At the scalar-relativistic r2SCAN level, an isolated pair of neutral Na and Co atoms (lowest electronic state found, classical scattering by the repulsive part of the potential, by centre-of-mass energy) (remark: not checked against measurements) shows a momentum-transfer cross section (at 100 eV) of 2.68 Å², a momentum-transfer cross section (at 300 eV) of 1.52 Å², a momentum-transfer cross section (at 1000 eV) of 0.714 Å² and a momentum-transfer cross section (at 3000 eV) of 0.331 Å². According to scalar-relativistic MP2, an isolated pair of neutral Ga and Pd atoms (lowest electronic state found, classical scattering by the repulsive part of the potential, by centre-of-mass energy) (remark: not checked against measurements) has a momentum-transfer cross section (at 100 eV) of 4.30 Å² and a momentum-transfer cross section (at 300 eV) of 2.76 Å². According to scalar-relativistic ωB97M-V, an isolated neutral Pd–Ba atom pair (collision treated classically, repulsive wall only, lowest state found, as a function of relative translational energy) (remark: not checked against measurements) has a momentum-transfer cross section (at 100 eV) of 5.23 Å², a momentum-transfer cross section (at 300 eV) of 3.50 Å², a momentum-transfer cross section (at 1000 eV) of 2.03 Å² and a momentum-transfer cross section (at 3000 eV) of 1.10 Å². According to scalar-relativistic LDA, an isolated neutral Sc–Sr atom pair (collision treated classically, repulsive wall only, lowest state found, as a function of relative translational energy) (remark: not checked against measurements) has a momentum-transfer cross section (at 100 eV) of 4.22 Å², a momentum-transfer cross section (at 300 eV) of 2.51 Å², a momentum-transfer cross section (at 1000 eV) of 1.27 Å² and a momentum-transfer cross section (at 3000 eV) of 0.613 Å². At the scalar-relativistic MP2 level, an isolated neutral He–Ga atom pair (collision treated classically, repulsive wall only, lowest state found, as a function of relative translational energy) (remark: not checked against measurements) shows a momentum-transfer cross section (at 100 eV) of 1.31 Å², a momentum-transfer cross section (at 300 eV) of 0.610 Å², a momentum-transfer cross section (at 1000 eV) of 0.234 Å² and a momentum-transfer cross section (at 3000 eV) of 0.0851 Å². At the scalar-relativistic r2SCAN level, an isolated pair of neutral Pd and Cs atoms (lowest electronic state found, classical scattering by the repulsive part of the potential, by centre-of-mass energy) (remark: not checked against measurements) shows a momentum-transfer cross section (at 100 eV) of 5.30 Å², a momentum-transfer cross section (at 300 eV) of 3.54 Å², a momentum-transfer cross section (at 1000 eV) of 2.03 Å² and a momentum-transfer cross section (at 3000 eV) of 1.10 Å². At the scalar-relativistic CCSD(T) level, an isolated neutral Al–Pt atom pair (collision treated classically, repulsive wall only, lowest state found, as a function of relative translational energy) (remark: not checked against measurements) shows a momentum-transfer cross section (at 100 eV) of 3.90 Å² and a momentum-transfer cross section (at 300 eV) of 2.43 Å². According to scalar-relativistic ωB97M-V, an isolated neutral Rh–Pb atom pair (collision treated classically, repulsive wall only, lowest state found, as a function of relative translational energy) (remark: not checked against measurements) has a momentum-transfer cross section (at 100 eV) of 5.71 Å², a momentum-transfer cross section (at 300 eV) of 3.74 Å², a momentum-transfer cross section (at 1000 eV) of 2.15 Å² and a momentum-transfer cross section (at 3000 eV) of 1.21 Å². According to scalar-relativistic CCSD(T), an isolated neutral Cu–Hf atom pair (collision treated classically, repulsive wall only, lowest state found, as a function of relative translational energy) (remark: not checked against measurements; less sure, as one determinant describes the pair poorly) has a momentum-transfer cross section (at 100 eV) of 4.09 Å² and a momentum-transfer cross section (at 300 eV) of 2.67 Å². According to scalar-relativistic Hartree-Fock, an isolated neutral Sn–Ir atom pair (collision treated classically, repulsive wall only, lowest state found, as a function of relative translational energy) (remark: not checked against measurements) has a momentum-transfer cross section (at 100 eV) of 5.73 Å², a momentum-transfer cross section (at 300 eV) of 3.73 Å², a momentum-transfer cross section (at 1000 eV) of 2.14 Å² and a momentum-transfer cross section (at 3000 eV) of 1.21 Å². According to scalar-relativistic Hartree-Fock, an isolated neutral P–Hg atom pair (collision treated classically, repulsive wall only, lowest state found, as a function of relative translational energy) (remark: not checked against measurements) has a momentum-transfer cross section (at 100 eV) of 4.21 Å², a momentum-transfer cross section (at 300 eV) of 2.62 Å², a momentum-transfer cross section (at 1000 eV) of 1.40 Å² and a momentum-transfer cross section (at 3000 eV) of 0.707 Å². At the scalar-relativistic Hartree-Fock level, an isolated neutral Kr–Sn atom pair (collision treated classically, repulsive wall only, lowest state found, as a function of relative translational energy) (remark: not checked against measurements) shows a momentum-transfer cross section (at 100 eV) of 5.31 Å², a momentum-transfer cross section (at 300 eV) of 3.24 Å², a momentum-transfer cross section (at 1000 eV) of 1.79 Å² and a momentum-transfer cross section (at 3000 eV) of 0.934 Å². At the scalar-relativistic r2SCAN level, an isolated neutral Sb–Te atom pair (collision treated classically, repulsive wall only, lowest state found, as a function of relative translational energy) (remark: not checked against measurements) shows a momentum-transfer cross section (at 100 eV) of 5.81 Å², a momentum-transfer cross section (at 300 eV) of 3.73 Å², a momentum-transfer cross section (at 1000 eV) of 2.12 Å² and a momentum-transfer cross section (at 3000 eV) of 1.13 Å². According to scalar-relativistic LDA, an isolated neutral Ti–Ga atom pair (collision treated classically, repulsive wall only, lowest state found, as a function of relative translational energy) (remark: not checked against measurements) has a momentum-transfer cross section (at 100 eV) of 3.55 Å², a momentum-transfer cross section (at 300 eV) of 2.12 Å², a momentum-transfer cross section (at 1000 eV) of 1.08 Å² and a momentum-transfer cross section (at 3000 eV) of 0.553 Å². At the scalar-relativistic r2SCAN level, an isolated neutral Mn–Mo atom pair (collision treated classically, repulsive wall only, lowest state found, as a function of relative translational energy) (remark: not checked against measurements) shows a momentum-transfer cross section (at 100 eV) of 3.51 Å², a momentum-transfer cross section (at 300 eV) of 2.31 Å², a momentum-transfer cross section (at 1000 eV) of 1.35 Å² and a momentum-transfer cross section (at 3000 eV) of 0.704 Å². According to scalar-relativistic Hartree-Fock, an isolated neutral Ar–Tl atom pair (collision treated classically, repulsive wall only, lowest state found, as a function of relative translational energy) (remark: not checked against measurements) has a momentum-transfer cross section (at 100 eV) of 4.85 Å², a momentum-transfer cross section (at 300 eV) of 2.89 Å², a momentum-transfer cross section (at 1000 eV) of 1.55 Å² and a momentum-transfer cross section (at 3000 eV) of 0.794 Å². According to scalar-relativistic CCSD(T), an isolated neutral Na–Si atom pair (collision treated classically, repulsive wall only, lowest state found, as a function of relative translational energy) (remark: not checked against measurements) has a momentum-transfer cross section (at 100 eV) of 2.35 Å², a momentum-transfer cross section (at 300 eV) of 1.33 Å², a momentum-transfer cross section (at 1000 eV) of 0.560 Å² and a momentum-transfer cross section (at 3000 eV) of 0.222 Å². According to scalar-relativistic Hartree-Fock, an isolated pair of neutral Se and Pd atoms (lowest electronic state found, classical scattering by the repulsive part of the potential, by centre-of-mass energy) (remark: not checked against measurements) has a momentum-transfer cross section (at 100 eV) of 4.48 Å², a momentum-transfer cross section (at 300 eV) of 2.93 Å², a momentum-transfer cross section (at 1000 eV) of 1.61 Å² and a momentum-transfer cross section (at 3000 eV) of 0.847 Å². At the scalar-relativistic PBE0 level, an isolated neutral Cl–Ge atom pair (collision treated classically, repulsive wall only, lowest state found, as a function of relative translational energy) (remark: not checked against measurements) shows a momentum-transfer cross section (at 100 eV) of 3.53 Å², a momentum-transfer cross section (at 300 eV) of 2.03 Å², a momentum-transfer cross section (at 1000 eV) of 1.03 Å² and a momentum-transfer cross section (at 3000 eV) of 0.494 Å². According to scalar-relativistic PBE0, an isolated pair of neutral Ti and Ag atoms (lowest electronic state found, classical scattering by the repulsive part of the potential, by centre-of-mass energy) (remark: not checked against measurements) has a momentum-transfer cross section (at 100 eV) of 4.02 Å², a momentum-transfer cross section (at 300 eV) of 2.49 Å², a momentum-transfer cross section (at 1000 eV) of 1.38 Å² and a momentum-transfer cross section (at 3000 eV) of 0.709 Å². According to scalar-relativistic CCSD(T), an isolated neutral Br–Rh atom pair (collision treated classically, repulsive wall only, lowest state found, as a function of relative translational energy) (remark: not checked against measurements) has a momentum-transfer cross section (at 100 eV) of 4.50 Å², a momentum-transfer cross section (at 300 eV) of 2.95 Å², a momentum-transfer cross section (at 1000 eV) of 1.63 Å² and a momentum-transfer cross section (at 3000 eV) of 0.851 Å². At the scalar-relativistic Hartree-Fock level, an isolated neutral He–Br atom pair (collision treated classically, repulsive wall only, lowest state found, as a function of relative translational energy) (remark: not checked against measurements) shows a momentum-transfer cross section (at 100 eV) of 1.47 Å², a momentum-transfer cross section (at 300 eV) of 0.717 Å², a momentum-transfer cross section (at 1000 eV) of 0.263 Å² and a momentum-transfer cross section (at 3000 eV) of 0.0938 Å². According to scalar-relativistic LDA, an isolated neutral Ga–Sn atom pair (collision treated classically, repulsive wall only, lowest state found, as a function of relative translational energy) (remark: not checked against measurements) has a momentum-transfer cross section (at 100 eV) of 4.42 Å², a momentum-transfer cross section (at 300 eV) of 2.87 Å², a momentum-transfer cross section (at 1000 eV) of 1.59 Å² and a momentum-transfer cross section (at 3000 eV) of 0.837 Å². According to scalar-relativistic CCSD(T), an isolated neutral Y–Cd atom pair (collision treated classically, repulsive wall only, lowest state found, as a function of relative translational energy) (remark: not checked against measurements; less sure, as one determinant describes the pair poorly) has a momentum-transfer cross section (at 100 eV) of 5.08 Å², a momentum-transfer cross section (at 300 eV) of 3.17 Å², a momentum-transfer cross section (at 1000 eV) of 1.81 Å² and a momentum-transfer cross section (at 3000 eV) of 0.956 Å². According to scalar-relativistic Hartree-Fock, an isolated neutral O–Au atom pair (collision treated classically, repulsive wall only, lowest state found, as a function of relative translational energy) (remark: not checked against measurements) has a momentum-transfer cross section (at 100 eV) of 3.04 Å², a momentum-transfer cross section (at 300 eV) of 1.85 Å², a momentum-transfer cross section (at 1000 eV) of 0.971 Å² and a momentum-transfer cross section (at 3000 eV) of 0.473 Å². At the scalar-relativistic Hartree-Fock level, an isolated neutral P–As atom pair (collision treated classically, repulsive wall only, lowest state found, as a function of relative translational energy) (remark: not checked against measurements) shows a momentum-transfer cross section (at 100 eV) of 3.49 Å², a momentum-transfer cross section (at 300 eV) of 1.98 Å², a momentum-transfer cross section (at 1000 eV) of 1.00 Å² and a momentum-transfer cross section (at 3000 eV) of 0.468 Å². At the scalar-relativistic PBE0 level, an isolated Ba⁰–Ba⁰ atom pair (collision treated classically, repulsive wall only, lowest state found, as a function of relative translational energy) (remark: not checked against measurements) shows a momentum-transfer cross section (at 100 eV) of 6.99 Å², a momentum-transfer cross section (at 300 eV) of 4.18 Å², a momentum-transfer cross section (at 1000 eV) of 2.20 Å² and a momentum-transfer cross section (at 3000 eV) of 1.15 Å². At the scalar-relativistic LDA level, an isolated neutral Zn–Ge atom pair (collision treated classically, repulsive wall only, lowest state found, as a function of relative translational energy) (remark: not checked against measurements) shows a momentum-transfer cross section (at 100 eV) of 3.62 Å², a momentum-transfer cross section (at 300 eV) of 2.32 Å², a momentum-transfer cross section (at 1000 eV) of 1.27 Å² and a momentum-transfer cross section (at 3000 eV) of 0.644 Å². At the scalar-relativistic PBE0 level, an isolated neutral He–Os atom pair (collision treated classically, repulsive wall only, lowest state found, as a function of relative translational energy) (remark: not checked against measurements) shows a momentum-transfer cross section (at 100 eV) of 1.68 Å², a momentum-transfer cross section (at 300 eV) of 0.905 Å², a momentum-transfer cross section (at 1000 eV) of 0.395 Å² and a momentum-transfer cross section (at 3000 eV) of 0.159 Å². At the scalar-relativistic LDA level, an isolated neutral Ru–Xe atom pair (collision treated classically, repulsive wall only, lowest state found, as a function of relative translational energy) (remark: not checked against measurements) shows a momentum-transfer cross section (at 100 eV) of 5.41 Å², a momentum-transfer cross section (at 300 eV) of 3.52 Å², a momentum-transfer cross section (at 1000 eV) of 1.96 Å² and a momentum-transfer cross section (at 3000 eV) of 1.07 Å². According to scalar-relativistic LDA, an isolated pair of neutral F and Lu atoms (lowest electronic state found, classical scattering by the repulsive part of the potential, by centre-of-mass energy) (remark: not checked against measurements) has a momentum-transfer cross section (at 100 eV) of 2.84 Å², a momentum-transfer cross section (at 300 eV) of 1.77 Å², a momentum-transfer cross section (at 1000 eV) of 0.945 Å² and a momentum-transfer cross section (at 3000 eV) of 0.467 Å². At the scalar-relativistic MP2 level, an isolated neutral Se–Ba atom pair (collision treated classically, repulsive wall only, lowest state found, as a function of relative translational energy) (remark: not checked against measurements) shows a momentum-transfer cross section (at 100 eV) of 5.48 Å² and a momentum-transfer cross section (at 300 eV) of 3.35 Å².